With band alignment (HSE06, as a correction to r2SCAN+rVV10), we obtain for the (0001) surface of lead metagermanate (PbGeO₃) [R3̄, no. 148] (against: CdTe) a barrier for electrons from CdTe by HSE06 at the most stable face of 2.84 eV, a barrier for holes from CdTe by HSE06 at the most stable face of -0.45 eV and a limiting barrier from CdTe by HSE06 of -0.45 eV.